Computed values

[r2SCAN on HSE06 geometries] m-HfO2, complex of substitutional tin on the hafnium site and a nitrogen interstitial defect (Sn_Hf–N_i), charge 0, spin 1/2, about C1 symmetry, nucleus: O with 3 Hf at 2.09 to 2.18 Å, 2.59 Å from the atom with the most spin (remark: in a test radical the isotropic part was over 25% off the all-electron value): isotropic part of the ¹⁷O hyperfine tensor = -9.38 MHz, anisotropic ¹⁷O hyperfine coupling constant b (A∥ = a + 2b) = -4.78 MHz